| crystal | case | functional | Mn–Sb nearest-neighbour bond length for charge 0 [Å] | off-centre displacement of the Mn atom at charge 0 [Å] | Mn–Sb nearest-neighbour bond length for charge -1 [Å] | off-centre displacement of the Mn atom at charge -1 [Å] |
|---|---|---|---|---|---|---|
| zinc blende AlSb | manganese substituting for aluminum (MnAl) | HSE06 hybrid DFT | 2.69 | 0.04 | 2.70 | 0.05 |